{"compound": "Rh5Cu", "space_group": "P4/mmm", "system": "(101) surface, 10.4 Å film", "method": "r2SCAN meta-GGA", "work function [eV]": 4.67}
{"compound": "InAl2P2As(100) surface", "space_group": "I-4m2", "system": "6.0 Å thin film", "method": "DFT (PBEsol)", "calculated band gap [eV]": 0.34}
{"compound": "Pt2AuAg8", "space_group": "C2/m", "system": "(100) surface, 7.0 Å film", "method": "r2SCAN meta-GGA", "work function [eV]": 4.96}
{"compound": "MgSc2Au4In(11-20) surface", "space_group": "R-3m", "system": "9.4 Å thin film", "method": "HSE06 hybrid DFT", "density of states within about 0.2 eV of the Fermi level [states/eV per atom]": 0.479}
{"compound": "Au3GaSn(001) surface", "space_group": "P2_1/m", "system": "8.6 Å thin film", "method": "DFT (PBEsol)", "calculated band gap [eV]": 0.00}
{"compound": "Sn3Ge9Si2", "space_group": "P1", "system": "neutral silicon vacancy (site 2 of 2), 28-atom supercell, elemental reference states", "method": "HSE06 hybrid DFT", "remark": "doubtful: it includes the strain energy of another functional's geometry", "defect formation energy [eV]": 2.13}
{"compound": "Mg6Ir2Ag", "space_group": "P-3m1", "system": "(10-10) surface, 7.9 Å film", "method": "r2SCAN meta-GGA", "remark": "doubtful", "density of states within about 0.2 eV of the Fermi level [states/eV per atom]": 0.401}
{"compound": "K2OsBr6", "space_group": "C2/m", "system": "(110) surface, 17.6 Å film", "method": "PET-OMat-S (machine-learned potential)", "surface energy [J/m2]": 0.04}
{"compound": "FeNi3", "space_group": "Fmmm", "method": "r2SCAN meta-GGA", "calculated band gap [eV]": 0.00}
{"compound": "BiRu3O6", "space_group": "R3", "method": "r2SCAN meta-GGA", "lattice constant a [Å]": 5.537, "lattice constant c [Å]": 12.99}
{"compound": "Mg3Y3Zn2Al", "space_group": "P-62m", "method": "PET-OMat-S (machine-learned potential)", "remark": "doubtful: it relaxed to a cell whose proportions differ from the given one's by over 8%", "energy of formation [eV/atom]": -0.29}
{"compound": "RbLiMoO4", "space_group": "Cc", "method": "r2SCAN meta-GGA", "lattice constant a [Å]": 9.717, "lattice constant b [Å]": 5.669, "lattice constant c [Å]": 10.03}